Calculated properties

gaseous PdF2, name: palladium difluoride by binary-encounter-Bethe (BEB) theory on Hartree-Fock orbitals with an ωB97M-V threshold (remark: not checked against measurements; a ground state's spin is unsure) => total EI cross section (12 eV) 0.00294 Å²
gaseous AlMe2(OEt), name: ethoxodimethylaluminium by binary-encounter-Bethe (BEB) theory on G0W0 levels//ωB97X-D3(BJ) (remark: not checked against measurements) => total EI cross section (12 eV) 0.472 Å², total EI cross section (15 eV) 2.13 Å², total EI cross section (20 eV) 6.13 Å², total EI cross section (30 eV) 11.8 Å², total EI cross section (50 eV) 16.3 Å², total EI cross section (70 eV) 17.2 Å²
gaseous GaCl3(NHMe2), name: trichloro(dimethylamine)gallium by binary-encounter-Bethe (BEB) theory on G0W0 levels//ωB97X-D3(BJ) (remark: not checked against measurements) => total EI cross section (12 eV) 0.408 Å², total EI cross section (15 eV) 2.88 Å², total EI cross section (20 eV) 7.69 Å², total EI cross section (30 eV) 14.4 Å², total EI cross section (50 eV) 19.8 Å², total EI cross section (70 eV) 20.9 Å²
gaseous GaH(OH)2, name: hydridodihydroxogallium by binary-encounter-Bethe (BEB) theory on G0W0 levels//ωB97X-D3(BJ) (remark: not checked against measurements) => total EI cross section (12 eV) 0.0276 Å², total EI cross section (15 eV) 0.729 Å², total EI cross section (20 eV) 2.18 Å², total EI cross section (30 eV) 4.34 Å², total EI cross section (50 eV) 6.51 Å², total EI cross section (70 eV) 7.23 Å²
gaseous AlCl2Br, name: bromodichloroaluminium by binary-encounter-Bethe (BEB) theory on G0W0 levels//ωB97X-D3(BJ) (remark: not checked against measurements) => total EI cross section (12 eV) 0.0993 Å², total EI cross section (15 eV) 1.85 Å², total EI cross section (20 eV) 5.37 Å², total EI cross section (30 eV) 9.74 Å², total EI cross section (50 eV) 12.9 Å², total EI cross section (70 eV) 13.2 Å²
gaseous Nb(O)H(OiPr)2, name: hydridodiisopropoxooxoniobium by binary-encounter-Bethe (BEB) theory on Hartree-Fock orbitals with an ωB97M-V threshold (remark: not checked against measurements) => total EI cross section (12 eV) 0.156 Å², total EI cross section (15 eV) 1.52 Å², total EI cross section (20 eV) 6.31 Å², total EI cross section (30 eV) 14.0 Å², total EI cross section (50 eV) 21.0 Å², total EI cross section (70 eV) 23.1 Å²
gaseous ZrCl4(NMe3), name: tetrachloro(trimethylamine)zirconium by binary-encounter-Bethe (BEB) theory on G0W0 levels//ωB97X-D3(BJ) (remark: not checked against measurements) => total EI cross section (12 eV) 0.390 Å², total EI cross section (15 eV) 3.93 Å², total EI cross section (20 eV) 10.8 Å², total EI cross section (30 eV) 20.3 Å², total EI cross section (50 eV) 27.8 Å², total EI cross section (70 eV) 29.1 Å²
gaseous ZrCl2(NH2)2, name: diamidodichlorozirconium by binary-encounter-Bethe (BEB) theory on G0W0 levels//ωB97X-D3(BJ) (remark: not checked against measurements) => total EI cross section (12 eV) 0.476 Å², total EI cross section (15 eV) 2.95 Å², total EI cross section (20 eV) 7.02 Å², total EI cross section (30 eV) 12.3 Å², total EI cross section (50 eV) 16.4 Å², total EI cross section (70 eV) 17.2 Å²
gaseous InMe(OH)2, name: dihydroxo(methyl)indium by binary-encounter-Bethe (BEB) theory on G0W0 levels//ωB97X-D3(BJ) (remark: not checked against measurements) => total EI cross section (12 eV) 0.300 Å², total EI cross section (15 eV) 1.39 Å², total EI cross section (20 eV) 3.75 Å², total EI cross section (30 eV) 7.16 Å², total EI cross section (50 eV) 10.5 Å², total EI cross section (70 eV) 11.5 Å²
gaseous NbCl5(OMe2), name: pentachloro(dimethyl ether)niobium by binary-encounter-Bethe (BEB) theory on Hartree-Fock orbitals with an ωB97M-V threshold (remark: not checked against measurements) => total EI cross section (12 eV) 0.187 Å², total EI cross section (15 eV) 2.32 Å², total EI cross section (20 eV) 8.18 Å², total EI cross section (30 eV) 16.6 Å², total EI cross section (50 eV) 23.7 Å², total EI cross section (70 eV) 25.3 Å²
gaseous SnMe2(OH)2, name: dihydroxodimethyltin by binary-encounter-Bethe (BEB) theory on G0W0 levels//ωB97X-D3(BJ) (remark: not checked against measurements) => total EI cross section (12 eV) 0.276 Å², total EI cross section (15 eV) 1.56 Å², total EI cross section (20 eV) 4.77 Å², total EI cross section (30 eV) 9.35 Å², total EI cross section (50 eV) 13.2 Å², total EI cross section (70 eV) 14.1 Å²